DFT results

* W-substituted BaTiO3 perovskite (1 W replacing Ti, 1 Ba vacancy, 8-f.u. cell), lowest arrangement found, stress-free, space group R3m: PBEsol (remark: not checked against measurements) lowest optical phonon frequency ω(Γ) for the 39-atom cell with no LO-TO correction 67 1/cm, highest long-wavelength optical phonon frequency (39-atom cell, no longitudinal-transverse splitting) 836 1/cm
* Ta_Hf near the a-HfO2/a-SiO2 interface, 0.1 Å into the amorphous HfO2 from interface 2, at a site bonded to 7 O: HSE06 (remark: one site in one model; the glass itself may hold the carrier; includes a wider rearrangement of the stack; not converged with the cell's size; this method missed its lab check; includes rebonding) mass-weighted displacement ΔQ between charge states -1 and -3 33.7 amu^½ Å
* pristine TiN(100), band of the Ti-Cl stretch of Cl bonded to Ti (one mode per cell) at the reacting site after the step HfCl4 → HfCl3* + Cl*, 1.2 nm² cell: rev-vdW-DF2 (remark: not checked against measurements; the product may have lower forms; less sure, as it couples to atoms that were held) IIR per cell (E ⊥ surface) 9.2 km/mol
* *SiBrI → *SiI + *Br on Mo5Si3(110) (Si-terminated): r2SCAN+rVV10//rev-vdW-DF2 (remark: not checked against measurements) reaction energy with each species adsorbed separately -0.55 eV
* a-In-Zn-O (cation ratio In:Zn = 2:1), O atom (bonded to 3 In and 1 Zn; 3.27 Å from the defect) at interstitial H (charge -1; as H on metal; nearest metals Zn at 1.6 Å, Zn at 2.2 Å, Zn at 2.7 Å, In at 2.8 Å and Zn at 3.0 Å): r²SCAN (remark: such values missed their lab check; a learned potential made the glass; usually not the lowest form at this charge; includes a lasting rearrangement of the glass; the sign means little, as η is near 1) oxygen-17 quadrupolar coupling C_Q -1.98 MHz, quadrupolar asymmetry 0.94
* homogeneous gas reaction in which MoO2I2 and TiCl4 swap ligands to yield MoO2ClI and TiCl3I: PBE0-D3(BJ)//ωB97X-D3(BJ) (remark: not checked against measurements) enthalpy of reaction at 298 K 11.3 kJ/mol
* amorphous phase of In-Ga-Zn-O with 1:3:6 cation stoichiometry, O atom (neighbours Zn at 1.98 Å (which has 4 O), Zn at 1.99 Å (4 O), Zn at 2.01 Å (4 O), In at 2.18 Å (3 O); 1.54 Å from the defect) at an O vacancy (charge 0; the missing O was bonded to 1 In, 1 Ga and 2 Zn; nearest metals In at 1.6 Å, Ga at 1.9 Å, Zn at 2.1 Å, Zn at 2.1 Å and Zn at 3.5 Å), 1 eV broadening, energy scale calibrated to ZnO's measured peak: r2SCAN with a full core hole (remark: not checked against measurements; a learned potential made the glass) absolute height of the 1st of 3 peaks in the oxygen K-edge absorption spectrum 1.22 Mb, O K-edge XAS peak cross-section (peak 2 of 3) 0.52 Mb, absolute height of the 3rd of 3 oxygen K-edge absorption peaks 0.44 Mb
* a-Ga-Zn-O (cation ratio Ga:Zn = 1:1), O atom (of a hydroxyl; neighbours Ga at 1.87 Å (which has 4 O), Zn at 2.00 Å (4 O); H at 0.966 Å; 0.97 Å from the defect) at interstitial H (charge +1; as a hydroxyl; nearest metals Ga at 2.4 Å, Zn at 2.6 Å, Ga at 3.2 Å, Zn at 3.4 Å and Zn at 3.6 Å), 1 eV broadening, energy scale calibrated to ZnO's measured peak: LAK with a full core hole on r2SCAN geometries (remark: such values missed their lab check; a learned potential made the glass; includes a lasting rearrangement of the glass) O K-edge onset energy (σ = 0.25 Mb) 533.46 eV, O K-edge XAS centroid (528–548 eV) 539.08 eV, O K-edge absorption peak energy (single peak) 535.9 eV
* reactant complex of the gas-phase ligand exchange GaF3 + Si(CH3)3(N(CH3)2) → Ga(N(CH3)2)F2 + SiF(CH3)3, singlet: ωB97X-D3(BJ) entropy difference ΔS vs. free reactants (298 K, 1 bar) -186.1 J/(mol K), Σq_Hirshfeld (atoms of reactant 1) -0.38 e
* a-In-Ga-O (cation ratio In:Ga = 1:2), O atom (bonded to 2 In and 1 Ga; 3.89 Å from the defect) at an O vacancy (charge 0; the missing O was bonded to 3 Ga; nearest metals Ga at 1.5 Å, In at 2.2 Å, Ga at 2.8 Å, Ga at 2.9 Å and Ga at 3.4 Å): r²SCAN (remark: such values missed their lab check; a learned potential made the glass) oxygen-17 quadrupolar coupling C_Q 5.93 MHz, quadrupolar asymmetry 0.20
* bare, unpassivated (001) surface of the monoclinic polymorph of HfO2, surface Hf atom (bonded to 5 O, and to N of the adsorbate; 0.8 Å below the adsorbate-free surface's top heavy atom) beside intact adsorbed NH3, coverage 0.95 per nm²: HSE06 ΔSCF on r2SCAN+rVV10 geometries (remark: its lab check passed, but had no case like this; the surface is metastable, as it has a lower form; its calibration, in a metal, may not carry over; less sure for a transition metal in a compound) BE(Hf 4f7/2) relative to E_vac of the surface prior to adsorption (single-line experimental calibration) 22.12 eV
* orthorhombic-phase (100) Hf0.5Zr0.5O2 on top of a-SiO2, Zr atom (bonded to 6 O at 2.09 to 2.44 Å and 1 Cl at 2.45 Å; bonded to the added Cl; 1.8 Å into the orthorhombic Hf0.5Zr0.5O2 from the interface) at an O vacancy with added Cl (charge -1; 0.6 Å into the orthorhombic Hf0.5Zr0.5O2 from the interface) in a stack: HSE06 ΔSCF (remark: atoms' shifts narrowly missed their lab check; one small model of the interface; the alloy is an ordered stand-in) Zr 3d CLS vs. the same atom with the defect absent -2.36 eV
* amorphous phase of In-Ga-Zn-O with 2:3:1 cation stoichiometry, O atom (neighbours Zn at 1.85 Å (which has 3 O), In at 2.06 Å (4 O), In at 2.10 Å (6 O); 3.24 Å from the defect) at an O vacancy with one H 6.0 Å away (charge 0; as H on metal; the missing O was bonded to 1 In and 2 Ga; the metals nearest to the vacant site are In at 2.0 Å, Zn at 2.2 Å, Ga at 2.5 Å, Ga at 3.0 Å and In at 3.1 Å): r²SCAN (remark: a learned potential made the glass; this form is never the stable one in HSE06) atomic s spin population ρs in the PAW sphere 0.007 electrons, spin-up minus spin-down p occupancy of the atom's PAW sphere 0.050 electrons
* NbSi2 (space group P6222), free-standing 1.2 nm thick (10-10) film, 17 atomic layers, both faces Si-terminated and cut 0.66 Å above the next Si layer: PBEsol on rescaled r2SCAN geometries N(EF) 0.585 states/(eV atom)
* CO adsorbed on the Si-terminated HfSi(210) surface (b < c < a): r2SCAN+rVV10//rev-vdW-DF2 (remark: the same calculation in rev-vdW-DF2 missed its lab check on binding energies) harmonic free energy of adsorption at 10 Pa and 200 °C -0.31 eV, harmonic free energy of adsorption at 10 Pa and 300 °C -0.07 eV, harmonic free energy of adsorption at 10 Pa and 400 °C 0.18 eV
* SiO2/4H-SiC (polar faces, model 4), C atom (bonded to 1 N at 1.43 Å and 3 C at 1.64 to 1.69 Å; bonded to the added N; 0.9 Å into the 4H-SiC from the interface at the Si face (0001) of 4H-SiC) at a regular C-C bond with added NH (charge 0; 0.1 Å into the 4H-SiC from the interface at the Si face (0001) of 4H-SiC) in a stack: PBEsol ΔSCF on HSE06 geometries (remark: atoms' shifts narrowly missed their lab check; one small model of the interface; a bond of the stack has broken; the named bond stays whole, and another breaks) C 1s CLS vs. the same atom with the defect absent 0.87 eV, C 1s core-level shift in the initial-state approximation, with respect to the same atom in the absence of the defect 0.94 eV, final-state contribution to the C 1s core-level shift relative to the same atom without the defect -0.07 eV